We ran HSE06 ΔSCF on a C atom (bonded to 4 Si at 1.86 to 1.91 Å; 2.2 Å from the defect's centre; 3.8 Å into the 4H-SiC from the interface at the Si face (0001) of 4H-SiC) at interstitial H (charge -1; 2.5 Å into the 4H-SiC from the interface at the Si face (0001) of 4H-SiC) in a stack of SiO2 on the {0001} faces of 4H-SiC (remark: atoms' shifts narrowly missed their lab check; one small model of the interface) and found that its C 1s BE shift (reference: mean peak position inside defect-free 4H-SiC) is -0.65 eV.